Simulation summary

HISS run on rhombohedral RhPt₂Zn (101̄0) in R3̄m, rhombohedral, slab thickness = 7.9 Å finished: calculated band gap = 0.0 eV
MS2 run on hexagonal Y₃MnAl₃Ge₂ in P6̄2m, hexagonal finished: calculated band gap = 0.0 eV